First-principles data

- LaAsS3 [P2_1/m]: the learned potential PET-MAD, at its own relaxed structure and not DFT's V0 (MLIP-relaxed structure) 23.02 Å^3/atom, E_f (MLIP energies, MLIP-relaxed geometries) -1.367 eV atom⁻¹, energy relative to competing phases from a machine-learning potential at its own optimized geometries -1 meV/atom
- Co5Pd3 [R-3m]: r²SCAN calculated VBM–CBM gap 0.00 eV
- AlB2-type ScB2 [P6/mmm]: r²SCAN net magnetic moment μ 0.00 Bohr magnetons per atom
- K2Fe3O4 [Ibam]: r2SCAN+U compression modulus 44 GPa
- (102)-oriented chalcopyrite copper gallium diselenide surface: r²SCAN surface formation energy 0.48 J/m^2
- Ti4In3B2 [Cmmm]: r²SCAN formation enthalpy -0.48 eV atom⁻¹
- Ti2V3P5 [P-6m2]: r2SCAN+rVV10 largest atom-resolved magnetic moment 1.34 Bohr magnetons, magnetic polarization J 0.00 T, abs(P(EF)) 0.00 %, lowest energy among non-FM spin configurations, referenced to FM -87 meV per magnetic atom
- Cu3Cd2O5 [Cmmm]: r2SCAN+U ρ 7.12 g/cm3
- Sn2SiTe6 [P-1]: r2SCAN+rVV10 net magnetic moment μ 0.00 Bohr magnetons per atom
- InRhVO6 [P-1]: r²SCAN (remark: the magnetic order is undecided) largest atom-resolved magnetic moment 0.47 Bohr magnetons, magnetic polarization J 0.00 T, lowest energy among non-FM spin configurations, referenced to FM 0.0 meV per magnetic atom
- Zn3GaN3 [R3m]: r²SCAN formation enthalpy -0.16 eV atom⁻¹
- alpha-TeO2 [P41212]: diffusion Monte Carlo on cohesion (with LDA's fixed nodes) E_coh (DMC) 3.50 eV atom⁻¹ [observed: cohesive energy 3.57 eV per atom (heats of formation)]
- (102)-oriented Rh2NbAl surface [P4/mmm]: r²SCAN workfunction 4.77 eV
- Cs2AgAlAs2 [P42/m]: HSE06 calculated VBM–CBM gap 1.94 eV
- Fr4MnCl6 [R-3c]: r2SCAN+U compression modulus 14 GPa
- CaMgCu2As2 [R-3m]: r²SCAN ρ 5.03 g/cm3, energy relative to competing phases 27 meV/atom, cohesive energy (E_coh) 3.58 eV atom⁻¹
- Nb3As4 [C2/m]: r2SCAN+rVV10 net magnetic moment μ 0.00 Bohr magnetons per atom
- HgAs2S4 [C2]: r2SCANh calculated VBM–CBM gap 2.59 eV
- half-Heusler LiMgSb: G0W0 with spin-orbit coupling calculated VBM–CBM gap 1.91 eV
- GeRu2O6 [P-42_1m]: r²SCAN formation enthalpy -1.40 eV atom⁻¹
- Ce3EuErN5 [R-3m]: r²SCAN ρ 8.47 g/cm3, energy relative to competing phases 16 meV/atom, density of states at the Fermi energy 0.72 per eV per atom
- Cu5GaO4 [R-3m]: r²SCAN formation enthalpy -0.83 eV atom⁻¹
- RbNiO2 [I-42d]: r²SCAN ρ 4.59 g/cm3, energy relative to competing phases 80 meV/atom, cohesive energy (E_coh) 4.02 eV atom⁻¹
- Cu2AuGe [Pmmn]: r²SCAN ρ 11.59 g/cm3, cohesive energy (E_coh) 3.72 eV atom⁻¹, density of states at the Fermi energy 0.26 per eV per atom
- Mn4ZnGa3 [C2]: r²SCAN compression modulus 70 GPa
- ScGeO2(BO3) [P2_1/c]: r²SCAN ρ 4.46 g/cm3, energy relative to competing phases 25 meV/atom, cohesive energy (E_coh) 6.24 eV atom⁻¹
- Zr3W2N3 [P4/nmm]: r²SCAN net magnetic moment μ 0.00 Bohr magnetons per atom
- CuCF6 [P2_1]: r2SCAN+rVV10 formation enthalpy -1.94 eV atom⁻¹
- Fe2O(AsO4) [C2/m]: r2SCAN+U calculated VBM–CBM gap 0.20 eV
- InVMoF6 [Ima2]: r²SCAN (remark: the magnetic order is undecided) largest atom-resolved magnetic moment 2.16 Bohr magnetons, magnetic polarization J 0.00 T, abs(P(EF)) 100 %, lowest energy among non-FM spin configurations, referenced to FM -9 meV per magnetic atom
- (102)-oriented TcMn2Os surface [P4/mmm]: r²SCAN surface formation energy 2.76 J/m^2
- (010)-oriented NaCuMn2Se3 surface [Cmcm]: r²SCAN ionization potential 4.07 eV